[r2SCAN+rVV10] Sc2OsZn [Fm-3m]: magnetic moment = 0.00 μB/atom
[r²SCAN] Ba1 Ca1 Si1 [No. 62], temperature: 300, carriers: electrons, doping: 19: AMSET-calculated n-type mobility at room temperature along the axis with the second-highest mobility = 86 cm²/(V s), fraction of electron scattering due to polar phonons in the pure crystal at room temperature = 97 %, inverse electron lifetime due to polar phonons in the impurity-free crystal at room temperature = 43.3 per ps, AMSET carrier mobility at an n-type doping level of 10¹⁹ cm⁻³ and T = 300 K = 157 cm²/(V s), electrical conductivity at an electron concentration of 10¹⁹ cm⁻³ and 300 K (AMSET) = 252 S/cm, n-type PF_max at room temperature (AMSET, best axis) = 12.3 μW/(cm K²)
[r2SCAN+rVV10] YScO3 (yttrium orthoscandate) [No. 62]: bulk modulus = 183 GPa
[r²SCAN] Pd5Cd3 [Cmmm], (221) surface: H adsorption energy (r2SCAN) = -0.60 eV, S adsorption energy (r2SCAN) = -1.371 eV, r2SCAN-calculated ΔΔE_ads(H − S) = 0.77 eV
[the study of adsorption in HSE06 (starting from r2SCAN's structures)] Ba4 Hf3 O10(001) slab [No. 139]: F adsorption energy (HSE06) = 0.96 eV
[r²SCAN] Ag4 Mg5 [No. 193]: cell volume per atom = 18.7 Å³ per atom
[r²SCAN] Ca1 Ga1 Pd2 [No. 194], no spin: formation energy from the elements = -0.76 eV per atom
[r2SCAN+rVV10] F5 K2 Pd1(110) slab [No. 63] (remark: about 2.1 eV more on a face of like energy): semilocal ionisation potential IP = E_vac − EV = 4.08 eV, electron affinity at the semilocal level = 2.84 eV
[r2SCAN+rVV10] Hf2 P1 Si1 Te2 [No. 115]: formation energy from the elements = -0.91 eV per atom
[r²SCAN] Sn2 Ti1(010) slab [No. 70]: surface energy per unit area = 0.93 J m-2
[r²SCAN] Li2 Mn4 N3 [No. 14]: modulus of elasticity in shear = 69 GPa, E-modulus = 168 GPa
[G₀W₀@r2SCAN] Ga2TeSe2 [I41md]: bandgap calculated with G0W0 = 2.99 eV